Computed values

According to DFT-r2SCAN, LiPd (P-6m2) has a bulk modulus K of 88 GPa.

According to r²SCAN+rVV10, Hf3SnO8 (P1) has a bulk modulus K of 220 GPa.

At the DFT-r2SCAN level, Pt3Au2 (R-3m) shows a bulk modulus K of 213 GPa.

According to DFT-r2SCAN, Ba2NbS4 (I4/mmm) has a bulk modulus K of 65 GPa.